Computed values

hexagonal Hg$_{3}$MoTe$_{2}$ (P$\bar{6}$m2); DFT (r2SCAN); volumetric mass density: 9.33 g/cc; atomization energy per atom: 2.07 eV atom⁻¹